Simulation summary

| Crystal | Symmetry | Method | Result |
|---|---|---|---|
| PaLi₄S₅ | I4/m | HSE06 | computed Eg (one spin channel) 3.32 eV |
| PtNiLa | P6̄m2 | r2SCAN | Ni–Pt nearest-neighbor distance 2.45 Å; La–Ni nearest-neighbor distance 3.18 Å |
| In₆AgSr₂ | P3̄m1 | r2SCAN | hyperbolic spectral bandwidth Δ(ħω) 0.00 eV; average interband ε₂ between 800 and 2500 nm 50 |
| PtIr₂Ge₄ | C2/m | r2SCAN | interband imaginary permittivity ε″ at 3 eV 14; interband imaginary permittivity ε″ at 5 eV 11 |
| C₉H₁₅N₅O₃ | P1̄ | r2SCAN+rVV10 | density-of-states mass of conduction electrons 5.0 mₑ; CB effective density of states at 300 K 2.8e+20 per cm³; gap to the next-higher conduction band 0.12 eV; effective hole mass 8.1 mₑ; valence band DOS mass 12 mₑ; 300 K effective density of valence-band states NV 9.9e+20 per cm³ |
| InIrTi₄ | C2/m | r2SCAN | ε′(633 nm) 1.0; absorptive part ε2 of the complex permittivity for 633 nm light 26 |
| SnGa₂In | P4/mmm | r2SCAN | ε′(633 nm) -45; absorptive part ε2 of the complex permittivity for 633 nm light 21 |
| ScYCSe | P6₃mc | r2SCAN | elastic modulus c11 205 GPa; elastic modulus c12 70.3 GPa; elastic modulus c13 55.8 GPa; elastic modulus c33 235 GPa; elastic modulus c44 78.4 GPa |